DFT results

Task: estimate the HSE06-D3(BJ)//r²SCAN+rVV10 result for the reaction Ga(acac)* + 2 F* → Ga vacancy + GaF2(acac)(g) at a top Ga atom (originally bonded to 5 F) on GaF3(01-12) at its fivefold site (2.01 nm² cell) (remark: not checked against measurements).
Answer: energy cost of releasing the etch product from the surface into the gas phase 4.32 eV

Task: estimate the rev-vdW-DF2//r²SCAN+rVV10 result for the reaction Al(Me2amd)* + 2 F* → Al vacancy + AlF2(Me2amd)(g) (Me2amd = N,N'-dimethylacetamidinate) at a top Al atom (originally bonded to 2 O and 2 F) on amorphous Al2O3 with 7.2 F per nm² (1.11 nm² cell) (remark: not checked against measurements; one patch of a glass that a learned potential made; the surface is metastable, as it has a lower form).
Answer: energy cost of releasing the etch product from the surface into the gas phase 2.68 eV